Calculated properties

crystal; system; functional; remark; result
H/3C-SiC(001)-2×1; reaction AlCH3(g) + H* → AlH(CH3)* (insertion in a surface bond) at a surface Si atom, surface cell area 1.52 nm²; transition-state theory on RPBE//r²SCAN+rVV10; not checked against measurements; "log10 of the reaction rate per free site in s⁻¹ from the gas at 1 Torr and 1100 °C -0.1; log10 of the reaction rate per free site in s⁻¹ from the gas at 1 Torr and 1350 °C 0.4; log10 of the reaction rate per free site in s⁻¹ from the gas at 1 Torr and 1600 °C 0.8"
otherwise Cl-covered Ge(001)-2×1; reaction SiH3Cl(g) → SiH3* + Cl* (dissociative adsorption) at the two atoms of one dimer (bare Ge and bare Ge), 2.56 nm² cell; transition-state theory on rev-vdW-DF2//r²SCAN+rVV10; r2SCAN+rVV10 missed its lab check on barriers; "log10 of the reaction rate per free site in s⁻¹ from the gas at 1 Torr and 300 °C 0.5; log10 of the reaction rate per free site in s⁻¹ from the gas at 1 Torr and 400 °C 0.7; log10 of the reaction rate per free site in s⁻¹ from the gas at 1 Torr and 500 °C 0.9; log₁₀ of the first-order rate constant for reaction from the adsorbed state, in s⁻¹, at 300 °C 5.8; log₁₀ of the first-order rate constant for reaction from the adsorbed state, in s⁻¹, at 400 °C 6.7; log₁₀ of the first-order rate constant for reaction from the adsorbed state, in s⁻¹, at 500 °C 7.4"
α-cristobalite SiO2(101) with 4.9 NH2 per 100 Å²; "etch step (*O)Si(OH)3 + H2O(g) → *OH + Si(OH)4(g) (H2O breaking the last Si-O back bond; once the site has reacted with 2 H2O), 1.63 nm² supercell"; transition-state theory on HSE06-D3(BJ)//r²SCAN+rVV10; "r2SCAN+rVV10 missed its lab check on barriers; a lower path may exist; the surface is metastable, as it has a lower form"; "log10 of the reaction rate per free site in s⁻¹ from the gas phase at 1 Torr and 25 °C -18.3; log10 of the reaction rate per free site in s⁻¹ from the gas phase at 1 Torr and 250 °C -10.1; log10 of the reaction rate per free site in s⁻¹ from the gas phase at 1 Torr and 600 °C -5.6; base-10 logarithm of the first-order rate constant in s⁻¹ for reaction of the adsorbed reactant at 25 °C -16.5; base-10 logarithm of the first-order rate constant in s⁻¹ for reaction of the adsorbed reactant at 250 °C -4.1; base-10 logarithm of the first-order rate constant in s⁻¹ for reaction of the adsorbed reactant at 600 °C 2.5"
amorphous Si3N4 substrate covered with NH2 at 4.3 per nm² and NH at 4.3 per nm²; etch step (*N)3SiF + HF(g) → (*N)2SiF2 + *NH (HF breaking the Si-N back bond, with a neighbouring group of the surface as the proton's relay), Si center, neighbors before reaction F (1.60 Å), N (1.73 Å), N (1.76 Å) and N (1.78 Å), scission of the 1.78 Å bond, 1.16 nm² cell; transition-state theory on r²SCAN+rVV10; "this method missed its lab check on barriers; a higher saddle may lie on the way; its edge-sharing tetrahedra may be unusually reactive; one patch of a glass that a learned potential made; one site of one small amorphous model; the surface is metastable, as it has a lower form"; "log10 of the reaction rate per free site in s⁻¹ from the gas phase at 1 Torr and 250 °C -3.9; log10 of the reaction rate per free site in s⁻¹ from the gas phase at 1 Torr and 600 °C -1.5; base-10 logarithm of the first-order rate constant in s⁻¹ for reaction of the adsorbed reactant at 25 °C -12.6; base-10 logarithm of the first-order rate constant in s⁻¹ for reaction of the adsorbed reactant at 250 °C -2.1; base-10 logarithm of the first-order rate constant in s⁻¹ for reaction of the adsorbed reactant at 600 °C 3.5"
clean (110)-oriented InSb surface; "reaction PH3(g) → PH2* + H* (dissociative adsorption; PH2 goes to the In atom and H to the Sb atom) at two bonded surface atoms (bare In and bare Sb), surface cell area 1.80 nm²"; transition-state theory on ωB97M-V//r²SCAN+rVV10; r2SCAN+rVV10 missed its lab check on barriers; "log10 of the reaction rate per free site in s⁻¹ from the gas at 1 Torr and 300 °C -7.0; log10 of the reaction rate per free site in s⁻¹ from the gas at 1 Torr and 400 °C -5.6; log10 of the reaction rate per free site in s⁻¹ from the gas at 1 Torr and 500 °C -4.5; log₁₀ of the first-order rate constant for reaction from the adsorbed state, in s⁻¹, at 300 °C -2.6; log₁₀ of the first-order rate constant for reaction from the adsorbed state, in s⁻¹, at 400 °C -0.4; log₁₀ of the first-order rate constant for reaction from the adsorbed state, in s⁻¹, at 500 °C 1.2"
hydroxylated β-Ga2O3 substrate, (010) face, OH site density 5.8 nm^-2 (terminal) and 5.8 nm^-2 (bridging); "reaction O-Sn(tBu)(NMe2)2* + H2O → O-Sn(tBu)(NMe2)(OH)* + HNMe2 (co-reactant's ligand exchange; following O-H* + Sn(tBu)(NMe2)3 → O-Sn(tBu)(NMe2)2* + HNMe2; the grafted Sn is bonded to one O and one OH of the surface), surface cell area 1.37 nm²"; transition-state theory on RPBE//r²SCAN+rVV10; "r2SCAN+rVV10 missed its lab check on barriers; a higher saddle may lie on the way; a lower path may exist; the barrier may be largely the molecule's release from another site"; "log10 of the reaction rate per free site in s⁻¹ from the gas at 1 Torr and 100 °C 0.7; log10 of the reaction rate per free site in s⁻¹ from the gas at 1 Torr and 200 °C 1.1; log10 of the reaction rate per free site in s⁻¹ from the gas at 1 Torr and 300 °C 1.3; log10 of the reaction rate per free site in s⁻¹ from the gas at 1 Torr and 400 °C 1.5"
otherwise H-covered Si(001)-2×1; reaction Sb(CH3)3(g) → Sb(CH3)2* + CH3* (dissociative adsorption) at the two atoms of one dimer (bare Si and bare Si), 2.36 nm² cell; transition-state theory on r²SCAN+rVV10; this method missed its lab check on barriers; "log10 of the reaction rate per free site (s⁻¹) from the gas phase at 1 Torr and 400 °C 0.9; log10 of the reaction rate per free site (s⁻¹) from the gas phase at 1 Torr and 600 °C 1.1; log10 of the reaction rate per free site (s⁻¹) from the gas phase at 1 Torr and 800 °C 1.2; log10 of the reaction rate per free site (s⁻¹) from the gas phase at 1 Torr and 1000 °C 1.4; log10 of the first-order rate constant in s⁻¹ for barrier crossing from the adsorbed state at 400 °C 2.0; log10 of the first-order rate constant in s⁻¹ for barrier crossing from the adsorbed state at 600 °C 4.4"
TiN(111) where the next N layer is entirely NH; "reaction N-Ti(C5H5)(NMe2)2* + NH3 → N-Ti(C5H5)(NH2)(NMe2)* + HNMe2 (co-reactant's ligand exchange; following N-H* + TiCp(NMe2)3 → N-Ti(C5H5)(NMe2)2* + HNMe2; the grafted Ti is bonded to one N of the surface), surface cell area 0.93 nm²"; transition-state theory on r²SCAN+rVV10; "this method missed its lab check on barriers; a higher saddle may lie on the way"; "log10 of the reaction rate per free site in s⁻¹ from the gas at 1 Torr and 100 °C -6.3; log10 of the reaction rate per free site in s⁻¹ from the gas at 1 Torr and 200 °C -4.4; log10 of the reaction rate per free site in s⁻¹ from the gas at 1 Torr and 300 °C -3.2; log10 of the reaction rate per free site in s⁻¹ from the gas at 1 Torr and 400 °C -2.3; log₁₀ of the first-order rate constant for reaction from the adsorbed state, in s⁻¹, at 100 °C -2.6; log₁₀ of the first-order rate constant for reaction from the adsorbed state, in s⁻¹, at 200 °C 0.3"
clean (10-10)-oriented GaN surface; "reaction AsH3(g) → AsH2* + H* (dissociative adsorption; AsH2 goes to the Ga atom and H to the N atom) at two top atoms that face each other across a trough (bare Ga and bare N), surface cell area 1.32 nm²"; transition-state theory on rev-vdW-DF2//r²SCAN+rVV10; r2SCAN+rVV10 missed its lab check on barriers; "log10 of the reaction rate per free site in s⁻¹ from the gas at 1 Torr and 1100 °C 4.4; log₁₀ of the first-order rate constant for reaction from the adsorbed state, in s⁻¹, at 700 °C 11.9; log₁₀ of the first-order rate constant for reaction from the adsorbed state, in s⁻¹, at 900 °C 12.1; log₁₀ of the first-order rate constant for reaction from the adsorbed state, in s⁻¹, at 1100 °C 12.3"
bare tetragonal SrTiO3(001), TiO2-ended; etch step CCl4(g) → CCl3 (on 2 Ti) + Cl (on 1 Ti), where the CCl3 is held only through its Cl, with no bond from its C to the surface (CCl4 breaking its C-Cl bond), 1.21 nm² cell; transition-state theory on rev-vdW-DF2//r²SCAN+rVV10; "not checked against measurements; a spin crossing wasn't calculated; the saddle may be that of another motion"; "log10 of the reaction rate per free site (s⁻¹) from the gas at 1 Torr and 25 °C -5.6; log10 of the reaction rate per free site (s⁻¹) from the gas at 1 Torr and 250 °C -1.9; log10 of the reaction rate per free site (s⁻¹) from the gas at 1 Torr and 600 °C 0.2; log10 of the first-order rate constant in s⁻¹ for reaction of the adsorbed reactant at 25 °C -2.8; log10 of the first-order rate constant in s⁻¹ for reaction of the adsorbed reactant at 250 °C 4.4; log10 of the first-order rate constant in s⁻¹ for reaction of the adsorbed reactant at 600 °C 8.2"
hydroxylated monoclinic HfO2(-111), with 2.3 terminal OH and 2.3 bridging OH per nm²; "reaction O-ZnEt* + H2O → O-Zn(OH)* + C2H6 (co-reactant's ligand exchange; following O-H* + ZnEt2 → O-ZnEt* + C2H6; the grafted Zn is bonded to one O and one OH of the surface), 1.31 nm² cell"; transition-state theory on r²SCAN+rVV10; "this method missed its lab check on barriers; a higher saddle may lie on the way"; "log10 of the reaction rate per free site in s⁻¹ from the gas at 1 Torr and 400 °C 4.9; log₁₀ of the first-order rate constant for reaction from the adsorbed state, in s⁻¹, at 100 °C 0.7; log₁₀ of the first-order rate constant for reaction from the adsorbed state, in s⁻¹, at 200 °C 3.4; log₁₀ of the first-order rate constant for reaction from the adsorbed state, in s⁻¹, at 300 °C 5.1; log₁₀ of the first-order rate constant for reaction from the adsorbed state, in s⁻¹, at 400 °C 6.3"
Si0.5Ge0.5(100)-(2×1), with one H on each dimer atom; etch step (*GeH)(*Si)2Si(OH) + H2O(g) → (*GeH)(*Si)Si(OH)2 + *SiH (H2O breaking the Si-Si back bond), at the Si that starts bonded to O at 1.66, Si at 2.35, Si at 2.36 and Ge at 2.47 Å, whose 2.36 Å bond breaks, 1.22 nm² cell; transition-state theory on RPBE//r²SCAN+rVV10; "r2SCAN+rVV10 missed its lab check on barriers; one random arrangement of the alloy"; "log10 of the reaction rate per free site in s⁻¹ from the gas phase at 1 Torr and 25 °C -24.1; log10 of the reaction rate per free site in s⁻¹ from the gas phase at 1 Torr and 250 °C -13.0; log10 of the reaction rate per free site in s⁻¹ from the gas phase at 1 Torr and 600 °C -7.0"